Calculated properties

formula  space group  case  functional  net magnetization [μ_B/atom]
(0 1 0) Fe2CoNi3 surface  Cmmm, #65  15.7 Å thick  r2SCAN+rVV10  1.67